First-principles data

orthorhombic HoRuSi (space group Pnma), (101) surface plane by PET-MAD → MLIP transition-state energy for N2 dissociation on MLIP-relaxed structures -0.02 eV, E_ads(N2, molecular) (MLIP energies and geometries) -1.27 eV, MLIP energy of adjacent coadsorbed N2 fragments (MLIP-relaxed structures) -1.33 eV